Computed values

According to LAK on r2SCAN geometries, an O atom (bonded to 1 In and 2 Ga; 3.49 Å from the defect) at an O vacancy (charge 0; the missing O was bonded to 3 Ga; nearest metals Ga at 1.4 Å, Ga at 1.7 Å, Ga at 2.4 Å, Ga at 3.5 Å and In at 3.6 Å) in amorphous multicomponent oxide with In, Ga and Zn cations in a mole ratio of 1:4:1 (remark: such values missed their lab check; a learned potential made the glass) has a ¹⁷O quadrupolar coupling constant C_Q of 3.68 MHz.